Computed values

HSEsol run on CaTiF6 (C2/m), (1 0 0) surface, 8.2 Å thick finished: computed band-gap energy = 7.0 eV
r²SCAN run on HfCuSiAs (P4/nmm), (1 0 0) surface, 3.6 Å thick finished: mean distance to the closest neighbouring atom = 2.484 Å, film thickness (nucleus to nucleus) = 2.971 Å, shortest interatomic distance = 2.414 Å
PET-OMat-S (machine-learned potential) run on MgY2Rh3 (P-3m1) finished: lowest zone-center optical phonon frequency (negative if imaginary) = 54.44 1/cm
r2SCAN-L run on ZrWSi (Pnma) finished: electronic DOS in a window of about ±0.4 eV centered on the Fermi energy = 0.412 states/eV per atom
r2SCAN+SOC run on HfRh6Al5 (Cmmm), (010) surface, 18.9 Å film finished: vacuum work function = 5.0 eV
HISS run on WVO4 (P-421m), (0 0 1) surface, 11.1 Å thick (remark: doubtful) finished: computed band-gap energy = 1.1 eV
HSE12s run on Sc5MoN6 (C2/m), (010) surface, 9.3 Å film (remark: doubtful: it includes the strain energy of another functional's geometry) finished: surface energy γ = 2.7 J m-2
r²SCAN run on CaRhSn2 (Cmcm), (0 0 1) surface, 3.7 Å thick finished: mean distance to the closest neighbouring atom = 2.713 Å, film thickness (nucleus to nucleus) = 2.983 Å, shortest interatomic distance = 2.666 Å
r²SCAN run on Sc3InO2 (Pmmn), neutral native Sc interstitial (Sc_{i}), 24-atom supercell finished: greatest distance moved by any host atom = 1.693 Å
PBEsol run on IrNi4 (I4/m), (1 1 0) surface, 11.9 Å thick finished: vacuum work function = 4.6 eV
PBEsol run on CaLaSi2, film, in (001) orientation,, thickness ≈ 13 Å, indices referred to the ordered cell finished: a = 4.501 Å, cell parameter along the b axis = 12.98 Å, mean distance to the closest neighbouring atom = 2.714 Å, thickness t measured between outermost atomic centres = 11.94 Å
r²SCAN run on Ca5InSi2 (Fmmm) finished: a = 11.02 Å, cell parameter along the b axis = 11.02 Å, cell length c = 15.25 Å
HSE06 run on CrAs2 (Pnn2), neutral Cr-site vacancy (V_{Cr}), 36-atom supercell (remark: doubtful: the moment doesn't fit the electron count, so bands are partly filled on this k-mesh) finished: computed highest occupied to lowest unoccupied eigenvalue gap = 0.000 eV, M_tot per cell = 2.253 μ_B, maximum spin magnetic moment on a single atom = 2.965 μ_B
TASK run on rocksaline MgMoN2, Lu-on-Mo substitution (Lu_{Mo}), site fraction 1/8 finished: maximum spin magnetic moment on a single atom = 0.238 μ_B
AM05 run on MgZnSiO4 (Cm), B-on-Si substitution (B_{Si}) (site 1 of 2), site fraction 1/4 finished: M_tot per cell = 1 μ_B, maximum spin magnetic moment on a single atom = 0.318 μ_B
optPBE-vdW run on Sn2SiGe3 (I-4m2), neutral Ge antisite on the Sn site (Ge_{Sn}), 30-atom cell, chemical potentials of the pure elements (remark: doubtful: it includes the strain energy of another functional's geometry) finished: defect formation enthalpy ΔH_f = -0.3 eV